First-principles data

compound & space group & functional & result \\
\hline
PbMnVCl6 & P-31c & r²SCAN+U+rVV10 & m*$_{DOS}$ (electrons) 2.0 m0; conduction-band effective DOS at 300 K 7.1e+19 cm⁻³; gap to the next-higher conduction band in the same spin channel 0.25 eV; effective mass of a hole (m*$_h$) 25 m0; m*$_{DOS}$,h 24 m0; effective density of states at the valence band edge at 300 K 2.9e+21 cm⁻³ \\
Pt$_3$RhTa$_4$ & C2/m & r²SCAN & bulk modulus K 265 GPa \\
Fe$_2$GdBaO$_5$ & Pmma & r²SCAN+U & size of the Gd NMR quadrupolar coupling C$_Q$ 120 MHz; position of the highest-frequency peak in the gadolinium NQR spectrum 62.1 MHz \\
Os$_2$RbO$_6$ beta-pyrochlore & - & r²SCAN & average Bader volume of Rb 28.4 Å³; average Bader volume of Os 10.2 Å³; average Bader volume of O 13.4 Å³ \\
Cu$_2$SF & Imma & r²SCAN & imaginary dielectric function ε$_2$ (interband only) at 3 eV 1.2; imaginary dielectric function ε$_2$ (interband only) at 5 eV 5.1 \\
CdTlSF & R$\bar{3}$m & HSE06 & calculated electronic band gap 2.36 eV \\
Ru$_3$Zr$_2$Hf & P4/mmm & r²SCAN & average interband ε₂ between 800 and 2500 nm 29 \\
Ca2NbWN5 & Cmc21 & r²SCAN shifted to the HSE06 gap & refractive index n (λ → ∞) 2.63; high-frequency dielectric constant ε$_∞$ 6.93; index of refraction n for 589 nm light 2.82; birefringence in the long-wavelength limit 0.292; optical anisotropy Δn (589 nm) 0.399; Abbe number V$_d$ 10 \\
ilvaite (CaFe$_3$Si$_2$O$_9$H) & Pnma & r²SCAN+U & calculated min. direct gap 0.93 eV \\
Al$_4$MnCdSe$_8$ & P$\bar{4}$ & HSE06 & calculated min. direct gap 3.25 eV \\
PtP2O6F2 & P-3 & r²SCAN+rVV10 & shear elastic modulus 29.0 GPa; modulus of elasticity in tension 68.4 GPa; negative ratio of transverse to axial strain 0.18; volumetric mass density 4.80 g/cc; bulk modulus B 30.6 GPa; A$_U$ 2.0 \\
La4N2S3 & Pnnm & HSE06 & calculated electronic band gap 1.95 eV \\
AgP3Se6 & C2 & r²SCAN+rVV10 & mean net atomic charge of Ag from Bader analysis 0.38 e; mean net atomic charge of P from Bader analysis 0.42 e; mean net atomic charge of Se from Bader analysis -0.27 e \\
InIrRuTi & F$\bar{4}$3m & r²SCAN & formation energy -0.63 eV per atom \\
BaZr2S4 & Cmcm & r²SCAN & bare plasma frequency ω$_{pl}$ 1.81 eV; rms electron group velocity at E$_F$ 3.01 ×10⁵ m/s; λ × ρ$_0$ 51.7 ×10⁻¹⁶ Ω m²; minimum plasma energy ħω_p 0.97 eV; highest plasma frequency ω$_p$ in any direction 2.44 eV; product of resistivity and electron mean free path along the most favourable axis 32.6 ×10⁻¹⁶ Ω m² \\
C$_3$H$_7$N$_4$Cl & C2/c & HSE06 & calculated electronic band gap 5.37 eV \\